DFT results

crystal, space group, method, calculated band gap [eV]
Ba3NBi, "Pm-3m, No. 221", WC, 0.00